DFT-LDA gives HfCl4 (P2/c) (remark: doubtful) a hole mass (harmonic mean over directions) of 1.677 m_e.
GGA-PBEsol predicts that TaBiSr2O6 (C2/m, no. 12) has a hole mass (harmonic mean over directions) of 0.488 m_e, a shear modulus (Hill average) of 52.20 GPa, a Young's modulus (Hill average) of 138.9 GPa, a Poisson's ratio (Hill average) of 0.331 and a longitudinal speed of sound in a polycrystal of 5.250 km/s.